Calculated properties

Compound & Space group & Theory & Density of electronic states g(E) within roughly 0.4 eV on either side of the Fermi level [states/eV per atom] \\
\hline
tetragonal TiCoAl & I4mm, no. 107 & vdW-DF-C09 & 0.946 \\